Simulation summary

GGA-PBEsol predicts that the (10-11) NH4Ga3F9 surface in P63mc (remark: perhaps lowered by a distortion) has a γ_surf of 0.06 J m-2.
r2SCAN meta-GGA gives the (111) surface of PdAuAl2 in Fm-3m a γ_surf of 1.23 J m-2.